First-principles data

Compound	Symmetry	Functional	Alloy formation enthalpy from the P3m1 parent compounds AgAlTe<sub>2</sub> and LiAlTe<sub>2</sub> [meV atom⁻¹]
lithium silver aluminum telluride Li<sub>2</sub>AgAl<sub>3</sub>Te<sub>6</sub>	No. 157	LC-ωPBE	-0.412